{"compound": "Cd₃S₂Te (010)", "space_group": "Fdd2", "system": "6.4 Å thick film", "method": "r2SCAN", "ionization potential (IP) [eV]": 5.94}
{"compound": "MnFe₃Co₂ (010)", "space_group": "Cmmm", "system": "17.9 Å thick film", "method": "HSE06", "magnetization M [μ_B/atom]": 2.61}
{"compound": "elemental phosphorus", "space_group": "Amm2", "experiment": "P (black phosphorus): band gap 0.3 eV (multilayer)", "method": "TASK", "calculated widest band gap in the vicinity of the Fermi level [eV]": 1.403, "calculated energy of the lowest unoccupied state relative to the highest occupied state [eV]": 1.403}
{"compound": "K₂LiCrF₆", "space_group": "Fm-3m", "system": "Ti incorporated on the Cr sublattice, substituted fraction x = 1/4", "method": "PBEsol+DMFT", "max. long-lived d moment (PM state) [μ_B]": 2.929, "instantaneous d-shell moment (maximum over sites) [μ_B]": 3.009}
{"compound": "TiNb₃Ni₄", "space_group": "I4mm", "method": "HSE06", "calculated band gap E_g [eV]": 0.00}
{"compound": "AuCu3-type TmIn₃ (111)", "system": "5.3 Å thick film", "method": "r2SCAN", "remark": "doubtful: the cell isn't fully relaxed", "magnetization M [μ_B/atom]": 0.38}
{"compound": "Y₄BiAs₂Se", "space_group": "P2/m", "system": "neutral Y antisite on the Bi site, relative to the pure elements, supercell of 32 atoms", "method": "HSE06", "remark": "doubtful: it includes the strain energy of another functional's geometry", "defect formation enthalpy ΔH_f [eV]": 6.50}
{"compound": "GaAl4As2Sb3", "space_group": "R3m", "system": "Zn substituting for Ga, 25% Zn", "method": "PBEsol+U", "remark": "doubtful: the moment doesn't fit the electron count, so bands are partly filled on this k-mesh", "net spin magnetization integrated over the cell [μ_B]": 0.530, "max. atomic spin moment m_s [μ_B]": 0.044}
{"compound": "ZnCdHg2S3Se", "space_group": "Pm", "method": "PBEsol", "calculated band gap E_g [eV]": 0.00}
{"compound": "Ru₃Co₄Ag", "space_group": "P1", "method": "PBEsol", "mean atomic volume [Å³/atom]": 12.4}
{"compound": "Ba2HgPSb", "space_group": "P21/m", "system": "(010) surface, 11.7 Å film", "method": "LDA", "ionization potential (IP) [eV]": 3.91}
{"compound": "InAl₃As₃Sb (11-20)", "space_group": "P3m1", "system": "4.2 Å thick film", "method": "r2SCAN", "specific surface energy [J m-2]": 0.52}